r2SCAN+rVV10 predicts that PrAgSb2 (P4/nmm) has a Pr 5d orbital occupancy per atom of 2.3, a Pr 5d-band center vs. E_F (occupied states) of -2.43 eV, an Ag 4d orbital occupancy per atom of 9.8, an Ag 4d-band center vs. E_F (occupied states) of -4.84 eV, a Sb 5s orbital occupancy per atom of 1.6 and a Sb 5s-band center vs. E_F (occupied states) of -9.29 eV.
r²SCAN predicts that Ti2Zn2Ga (Cmmm) has a Ti 3d orbital occupancy per atom of 3.1, a Ti 3d-band center vs. E_F (occupied states) of -1.38 eV, a Zn 3d orbital occupancy per atom of 10, a Zn 3d-band center vs. E_F (occupied states) of -7.38 eV, a Ga 4s orbital occupancy per atom of 1.1 and a Ga 4s-band center vs. E_F (occupied states) of -6.94 eV.
r2SCAN+rVV10 gives Rb3NaCe3S8 (R-3m) a Rb 4p orbital occupancy per atom of 6.0, a centre of gravity of the occupied Rb 4p states with respect to the top of the valence band of -10.26 eV, a Ce 5d orbital occupancy per atom of 2.1, a Ce 4f orbital occupancy per atom of 1.0, a centre of gravity of the occupied Ce 4f states with respect to the top of the valence band of -0.76 eV and a S 3p orbital occupancy per atom of 4.7.
r²SCAN predicts that CaHPO4 (P1) has a H 1s orbital occupancy per atom of 0.4, a centre of gravity of the occupied H 1s states with respect to the top of the valence band of -7.57 eV, a P 3p orbital occupancy per atom of 1.1, a centre of gravity of the occupied P 3p states with respect to the top of the valence band of -4.81 eV, an O 2p orbital occupancy per atom of 5.1 and a centre of gravity of the occupied O 2p states with respect to the top of the valence band of -2.66 eV.
r²SCAN gives TlBi2GaO6 (R3) an O 2p orbital occupancy per atom of 5.0 and a centre of gravity of the occupied O 2p states with respect to the top of the valence band of -2.43 eV.
r²SCAN predicts that RuMo2S4 (P-1) has a Ru 4d orbital occupancy per atom of 6.9, a centre of gravity of the occupied Ru 4d states with respect to the top of the valence band of -3.19 eV, a Mo 4d orbital occupancy per atom of 5.1, a centre of gravity of the occupied Mo 4d states with respect to the top of the valence band of -3.15 eV, a S 3p orbital occupancy per atom of 4.4 and a centre of gravity of the occupied S 3p states with respect to the top of the valence band of -3.62 eV.
r2SCAN+U gives MgVF5 (P21/c) a V 3d orbital occupancy per atom of 2.9, a centre of gravity of the occupied V 3d states with respect to the top of the valence band of -2.34 eV, a F 2p orbital occupancy per atom of 5.7 and a centre of gravity of the occupied F 2p states with respect to the top of the valence band of -4.84 eV.
r²SCAN gives Sr4PdAu2 (Cm) a Pd 4d orbital occupancy per atom of 9.7, a Pd 4d-band center vs. E_F (occupied states) of -2.64 eV, an Au 5d orbital occupancy per atom of 9.9 and an Au 5d-band center vs. E_F (occupied states) of -4.78 eV.
r²SCAN gives Ta2NbIr3 (Imma) a Ta 5d orbital occupancy per atom of 3.9, a Ta 5d-band center vs. E_F (occupied states) of -3.47 eV, a Nb 4d orbital occupancy per atom of 4.2, a Nb 4d-band center vs. E_F (occupied states) of -2.81 eV, an Ir 5d orbital occupancy per atom of 7.9 and an Ir 5d-band center vs. E_F (occupied states) of -3.74 eV.
r2SCAN+rVV10 predicts that C11H4O3S2 (P2_1) has a S 3p orbital occupancy per atom of 3.6 and a centre of gravity of the occupied S 3p states with respect to the top of the valence band of -4.01 eV.
r²SCAN gives YFeRuSi2 (I-4m2) an Y 4d orbital occupancy per atom of 2.2, an Y 4d-band center vs. E_F (occupied states) of -2.85 eV, a Fe 3d orbital occupancy per atom of 6.7, a Fe 3d-band center vs. E_F (occupied states) of -2.78 eV, a Ru 4d orbital occupancy per atom of 7.6 and a Ru 4d-band center vs. E_F (occupied states) of -2.77 eV.
r²SCAN predicts that La2ScTaO7 (Imma) has a La 5d orbital occupancy per atom of 1.1, a centre of gravity of the occupied La 5d states with respect to the top of the valence band of -2.70 eV, a La 4f orbital occupancy per atom of 0.2, a centre of gravity of the occupied La 4f states with respect to the top of the valence band of -1.67 eV, a Sc 3d orbital occupancy per atom of 1.1 and a centre of gravity of the occupied Sc 3d states with respect to the top of the valence band of -2.19 eV.
r2SCAN+U gives CsFe(SO4)2 (P-3) an O 2p orbital occupancy per atom of 4.9 and a centre of gravity of the occupied O 2p states with respect to the top of the valence band of -2.80 eV.
r2SCAN+rVV10 gives RbK3Tl4Cl8 (R-3m) a Rb 4p orbital occupancy per atom of 6.0, a centre of gravity of the occupied Rb 4p states with respect to the top of the valence band of -9.07 eV, a K 3p orbital occupancy per atom of 6.0, a centre of gravity of the occupied K 3p states with respect to the top of the valence band of -11.92 eV, a Tl 6s orbital occupancy per atom of 1.9 and a centre of gravity of the occupied Tl 6s states with respect to the top of the valence band of -3.06 eV.
r²SCAN gives Ti4V2C3As3 (C2/c) a Ti 3d orbital occupancy per atom of 2.9, a Ti 3d-band center vs. E_F (occupied states) of -2.69 eV, a V 3d orbital occupancy per atom of 3.9, a V 3d-band center vs. E_F (occupied states) of -2.48 eV, a C 2p orbital occupancy per atom of 3.4 and a C 2p-band center vs. E_F (occupied states) of -3.65 eV.
r²SCAN predicts that La3Co2Al3 (C2/m) has an Al 3p orbital occupancy per atom of 2.1 and an Al 3p-band center vs. E_F (occupied states) of -1.93 eV.
r²SCAN predicts that Co4RhPt3 (C2/m) has a Co 3d orbital occupancy per atom of 7.7, a Co 3d-band center vs. E_F (occupied states) of -2.86 eV, a Rh 4d orbital occupancy per atom of 8.3, a Rh 4d-band center vs. E_F (occupied states) of -2.69 eV, a Pt 5d orbital occupancy per atom of 9.0 and a Pt 5d-band center vs. E_F (occupied states) of -3.92 eV.
r²SCAN gives Cm2MoN4 (Fddd) a number of electrons in occupied 6d states per curium atom of 1.4, an ε_6d − E_VBM (Cm, occupied states) of -2.69 eV, a number of electrons in occupied 5f states per curium atom of 7.1, an ε_5f − E_VBM (Cm, occupied states) of -1.77 eV, a Mo 4d orbital occupancy per atom of 3.8 and a centre of gravity of the occupied Mo 4d states with respect to the top of the valence band of -3.80 eV.
r²SCAN predicts that ZrRh4Pt7 (P-1) has a Zr 4d orbital occupancy per atom of 2.9, a Zr 4d-band center vs. E_F (occupied states) of -3.65 eV, a Rh 4d orbital occupancy per atom of 8.2, a Rh 4d-band center vs. E_F (occupied states) of -2.68 eV, a Pt 5d orbital occupancy per atom of 8.9 and a Pt 5d-band center vs. E_F (occupied states) of -3.59 eV.
r²SCAN predicts that Ti6IrGa5 (Immm) has a Ti 3d orbital occupancy per atom of 2.9, a Ti 3d-band center vs. E_F (occupied states) of -1.69 eV, an Ir 5d orbital occupancy per atom of 7.9, an Ir 5d-band center vs. E_F (occupied states) of -3.45 eV, a Ga 4s orbital occupancy per atom of 1.1 and a Ga 4s-band center vs. E_F (occupied states) of -7.11 eV.
r²SCAN predicts that type-V clathrate Si (P6_3/mmc) has a Si 3p orbital occupancy per atom of 2.8 and a centre of gravity of the occupied Si 3p states with respect to the top of the valence band of -2.70 eV.
r²SCAN predicts that Sr2ZnAl4Si3 (P-4m2) has a Zn 3d orbital occupancy per atom of 9.9, a Zn 3d-band center vs. E_F (occupied states) of -7.88 eV, an Al 3p orbital occupancy per atom of 2.3, an Al 3p-band center vs. E_F (occupied states) of -4.14 eV, a Si 3p orbital occupancy per atom of 3.2 and a Si 3p-band center vs. E_F (occupied states) of -3.84 eV.
r²SCAN predicts that Na3Zn2PdO6 (C2/m) has a Zn 3d orbital occupancy per atom of 9.9, a Zn 3d-band center vs. E_F (occupied states) of -4.61 eV, a Pd 4d orbital occupancy per atom of 7.8, a Pd 4d-band center vs. E_F (occupied states) of -3.87 eV, an O 2p orbital occupancy per atom of 5.1 and an O 2p-band center vs. E_F (occupied states) of -2.50 eV.
r²SCAN predicts that Mg2SnGeN4 (Pmn2_1) has a Sn 5s orbital occupancy per atom of 1.0, a centre of gravity of the occupied Sn 5s states with respect to the top of the valence band of -7.98 eV, a Sn 5p orbital occupancy per atom of 1.2, a centre of gravity of the occupied Sn 5p states with respect to the top of the valence band of -3.20 eV, a Ge 4s orbital occupancy per atom of 1.0 and a centre of gravity of the occupied Ge 4s states with respect to the top of the valence band of -10.14 eV.